| formula | space group | theory | magnetization M [μ_B/atom] |
|---|---|---|---|
| NiFeH | P4/mmm, no. 123 | r²SCAN | 1.15 |